{"formula": "S5 Se1 Sn3", "case": "nanosheet", "xc": "DFT (PBEsol)", "remark": "doubtful", "electron affinity [eV]": 5.15}
{"formula": "Mo2 Se8 Ta1 W1", "sg": "Cm", "case": "Mo-site Nb (site 1 of 2), 1 in 4", "xc": "r²SCAN+D3(BJ)", "remark": "doubtful: the cells may differ in a second way, such as a distortion that only some of them made, so their differences needn't come from the stated change", "density of states within about 0.4 eV of the Fermi level [states/eV per atom]": 0.410}
{"formula": "6R-TaSe2", "sg": "R3m", "case": "Na substituting for Ta (site 1 of 2), 1 in 8", "xc": "HISS", "remark": "doubtful: the cells may differ in a second way, such as a distortion that only some of them made, so their differences needn't come from the stated change", "density of states within about 0.4 eV of the Fermi level [states/eV per atom]": 0.334}
{"formula": "Ba2 Bi2 Sn1(001)", "sg": "Immm", "case": "15.3 Å film", "xc": "r²SCAN+SOC", "work function [eV]": 1.34}
{"formula": "Ca1 La4 Te5", "sg": "I4/m", "case": "Te-site I (next to 1 Ca and 5 La), 1 in 15", "xc": "DFT (LDA)", "remark": "doubtful: it includes the strain energy of another functional's geometry", "substitution energy [eV]": 0.55}
{"formula": "Br2 Cl2 Mn1", "sg": "P-1", "case": "neutral missing Cl atom, 30-atom cell", "xc": "hybrid DFT (HSE06)", "computed widest gap near the Fermi level [eV]": 0.407, "computed gap between filled and empty levels [eV]": 0.407, "net spin moment of the cell [μB]": 19, "largest spin moment on one atom [μB]": 3.955}
{"formula": "Ag6 Al2 La1", "sg": "P4/mmm", "case": "neutral missing Ag atom (14-fold site), 36-atom cell", "xc": "OFR2", "density of states within about 0.4 eV of the Fermi level [states/eV per atom]": 0.452}
{"formula": "Fe15 Si1", "sg": "Pm-3m", "case": "neutral missing Fe atom (site 2 of 4), 32-atom cell", "xc": "DFT (r2SCAN)", "mean outward shift of the defect site's first shell of neighbours [Å]": -0.119, "largest shift of a host atom [Å]": 0.119}